Compound & Space group & Case & Functional & Remark & Result \\
\hline
NiMoSrP2 & No. 119 & point defect Mo(Ni)×, simulation box of 25 atoms & PBEsol & - & density of states N(E) averaged over approximately EF ± 0.4 eV 0.568 states/eV per atom \\
inverse spinel Co2NiO4 & No. 74 & point defect Mn(Co) (6-fold site), 1 out of 8 & HSE06 & - & M_tot per cell 20 μ_B; largest single-site spin moment (m_max) 2.841 μ_B \\
CrSb3S8 & R-3m & neutral S vacancy (next to 3 Sb), 24-atom cell & HSE12s & - & M_tot per cell 3.613 μ_B; largest single-site spin moment (m_max) 2.907 μ_B \\
TiTe & P4/nmm & sheet, 2 layers & MS-B86bl & - & density of states N(E) averaged over approximately EF ± 0.2 eV 0.772 states/eV per atom \\
Al2GaCu9 & No. 123 & point defect Si(Al), 1 out of 8 & PET-OMat-S (machine-learned potential) & - & substitution energy E_sub 0.56 eV \\
Nb2WCo9 & P4/mmm & Ta substituting for Nb, 1 in 8 & r2SCAN+SOC & - & density of states N(E) averaged over approximately EF ± 0.4 eV 0.788 states/eV per atom \\
Zr5Te4 & No. 87 & point defect Au(Zr) (12-fold site), 1 out of 15 & r²SCAN & - & density of states N(E) averaged over approximately EF ± 0.4 eV 0.546 states/eV per atom \\
ordered PbSe0.75Te0.25 & No. 123 & point defect Bi(Te), 1 out of 4 & HSE06 & doubtful & M_tot per cell 0.000 μ_B; largest single-site spin moment (m_max) 0.000 μ_B \\